r2SCAN+U predicts that Cr1 Mn3 O16 P4 [Pm, #6] has a net spin moment of 0.04 μB per atom.
r2SCAN+rVV10 gives C4H4O3N2 [P212121, #19] a net spin moment of 0.00 μB per atom.
r2SCAN+rVV10 gives Cu2 Li2 Se4 Zr1 [C2/m, #12] a net spin moment of 0.00 μB per atom.
rev-vdW-DF2 predicts that Sn1 Te4 Zr1 [Cmc21, #36] has a net spin moment of 0.00 μB per atom.
r2SCAN predicts that Ag1 O4 Ra2 Sc1 [P4/mmm, #123] has a net spin moment of 0.00 μB per atom.
r2SCAN+rVV10 predicts that Ge2 Mn1 Se4 [Cm, #8] has a net spin moment of 0.00 μB per atom.
r2SCAN+rVV10 gives N4 Sr4 Zr1 [P-1, #2] a net spin moment of 0.00 μB per atom.
r2SCAN+rVV10 predicts that CaAlO(BO3) [Ccc2] has a net spin moment of 0.00 μB per atom.
LDA gives Ge1 Zr2 [I4/mcm, #140] a net spin moment of 0.00 μB per atom.
r2SCAN predicts that As3 Cd4 K1 [R-3m, #166] has a net spin moment of 0.00 μB per atom.
HSE06+D3 gives Ag1 In3 Sb2 Te2 [Fmm2, #42] a net spin moment of 0.00 μB per atom.
r2SCAN predicts that Y3Ru [Pnma] has a net spin moment of 0.00 μB per atom.